Calculated properties

Task: estimate the DFT-PBEsol result for CdPb4S3Se2 [I4mm, #107].
Answer: bulk modulus B_0 57 GPa

Task: estimate the HISS+SOC result for La6LuScO2 [Fm-3m] (+0.5% biaxial strain in the (001) plane).
Answer: mean atomic volume 27.9 Å^3/atom

Q: What does HISS give for ZnNiTe [P4/nmm, #129]?
A: The electronic density of states near the Fermi level (within about 0.2 eV) is 0.081 states/eV per atom.

Task: estimate the DFT-PBEsol result for Al3PAsSb [C2221].
Answer: directionally averaged hole effective mass (harmonic mean) 0.289 m0, VRH shear modulus G 37.15 GPa, VRH Young's modulus 94.52 GPa, Poisson's ratio (Hill) 0.272 and empirically predicted hardness H_V 5.610 GPa

Task: estimate the hybrid DFT (HSE06) result for Lu2CN2O2 [P6_3/mmc, #194].
Answer: computed min. direct gap 5.183 eV

Q: What does DFT (LDA) give for SnSc2MgN4 [I-42m, #121]?
A: The E_f is -1.44 eV atom⁻¹.

Task: estimate the M08-HX result for Al5GaP6 [C222, #21].
Answer: computed band-gap energy 4.15 eV

Task: estimate the PET-MAD-S 1.6 (machine-learned potential) result for CaAs3 [C2/m].
Answer: E_f -0.66 eV atom⁻¹

Q: What does PET-OMat-S (machine-learned potential) give for Mg2Zn2S3Te [Amm2] (at 3 GPa)?
A: The mean atomic volume is 22.8 Å^3/atom.

Q: What does GW (G0W0@r2SCAN) give for CdSiS3 [R-3] (on the lattice of ZnSiS3)?
A: The computed min. direct gap is 2.588 eV.

Task: estimate the MACE-MPA-0 (machine-learned potential) result for Ta2SrS4O2 [C2, #5].
Answer: E_f -1.83 eV atom⁻¹

Task: estimate the OFR2 result for NiFeMn2 [Pmm2, #25] (P = 4 GPa).
Answer: electronic density of states near the Fermi level (within about 0.2 eV) 1.106 states/eV per atom and mean carrier speed at the Fermi energy 2.242 10⁵ m/s